First-principles data

Task: estimate the vdW-DF3-opt2 result for Rh3Sb4Sr2 (001) (Fmmm, no. 69) (13.3 Å thick).
Answer: work function 3.81 eV